Computed values

We ran r2SCAN on La₈RhIn₂ [C2/m] and found that its mean Bader charge (La) is 0.71 e, its mean Bader charge (Rh) is -2.13 e and its mean Bader charge (In) is -1.76 e. We ran r2SCAN on HfZrIr [Pnma] and found that its mean Bader charge (Hf) is 1.46 e, its mean Bader charge (Zr) is 1.49 e and its mean Bader charge (Ir) is -2.96 e. We ran r2SCAN on La₆Rh₃C [P2₁/c] and found that its mean Bader charge (La) is 1.24 e, its mean Bader charge (Rh) is -1.82 e and its mean Bader charge (C) is -1.97 e. We ran r2SCAN on LiTi2(PO4)3 [R-3c] and found that its mean Bader charge (Li) is 0.93 e, its mean Bader charge (Ti) is 2.47 e, its mean Bader charge (P) is 3.91 e and its mean Bader charge (O) is -1.47 e.